Calculated properties

r²SCAN+rVV10//rev-vdW-DF2 run on Ru(CO)5 adsorbed on Ru(0001) precovered with 10.1 O per nm², 1.59 nm² cell (remark: the same calculation in rev-vdW-DF2 missed its lab check on clean surfaces; an adsorbed state may be short-lived) finished: E_ads (negative if bound) = -2.74 eV
PBEsol + Kubo-Greenwood run on orthorhombic Si2 Ti1 (space group Fddd), randomly placed Zn atoms on Si sites, 2.9 per 100 lattice sites, or 4% of the Si sites, atoms at rest, averaged over directions finished: electrical resistivity in the T → 0 limit = 19.9 μΩ-cm, ratio of residual resistivity ρ_0 to defect content = 7.0 μΩ cm per % of sites
r²SCAN+rVV10 run on hydroxylated monoclinic ZrO2(-111), with 4.5 bridging OH per nm², band of the bend of OH bonded to Hf and two Zr (the higher in wavenumber of 2 such; one mode per cell) at the reacting site after the step O-H* + O-HfCl3* → (O)2HfCl2* + HCl (earlier: HfCl4 binds at O-H and loses Cl as HCl), 1.3 nm² cell (remark: such values missed their lab check in r2SCAN+rVV10; the product may have lower forms) finished: harmonic vibrational frequency = 882 cm⁻¹, harmonic frequency of the deuterated isotopologue (D replacing H) = 650 cm⁻¹
harmonic transition-state theory on RPBE//rev-vdW-DF2 run on the reaction Ta(CH3)3(NH2)Cl2* → Ta(CH3)3(NH)Cl2* + H* on N-terminated ε-TaN(10-11) finished: log10(k_rev/s⁻¹) at 300 °C, per site at unit coverages = -13.3